Computed values

Calculations on NbRhIn in P63/mmc with DFT-r2SCAN yield a number of electrons in occupied 4d states per Nb atom of 4.2, an occupied Nb 4d band center relative to the Fermi level of -2.45 eV, a number of electrons in occupied 4d states per Rh atom of 8.4, an occupied Rh 4d band center relative to the Fermi level of -2.77 eV, a number of electrons in occupied 5s states per In atom of 1.0 and an occupied In 5s band center relative to the Fermi level of -6.97 eV.
With r²SCAN+U+rVV10, we obtain for Na2CuMnBr6 in P1 a minimum Cu–Br interatomic distance of 2.45 Å, a minimum Mn–Br interatomic distance of 2.62 Å and a minimum Na–Br interatomic distance of 2.79 Å.
Calculations on C18H10Cl2CuN4 in P-1 with r²SCAN+rVV10 yield a magnetization M of 0.00 μB per atom.
Calculations on Cr2MgF12 in P-1 with r²SCAN+U+rVV10 yield a ∂E_g/∂p of -26.5 meV/GPa, a calculated band-gap deformation potential dE_g/d ln V of 0.66 eV, a calculated volume deformation potential of the minimum direct band gap of 0.85 eV, a logarithmic volume derivative of the magnetic moment of -0.01 and a K of 24.9 GPa.